[GGA-PBEsol] Q³ α-cristobalite SiO2(101) surface (4.9 SiOH nm⁻²), band of the O-H stretch of OH bonded to Hf (the 2nd highest in wavenumber of 3 such; one mode per cell) at the reacting site before the step Hf-O-H* + Ti(OMe)4 → Hf-O-Ti(OMe)3* + MeOH (earlier: HfCl4 binds at O-H and loses Cl as HCl, then H2O replaces the grafted group's Cl with OH, releasing HCl (three times)), supercell cross-section 1.6 nm² (remark: such values missed their lab check in r2SCAN+rVV10): ν̃_harm = 3752 cm-1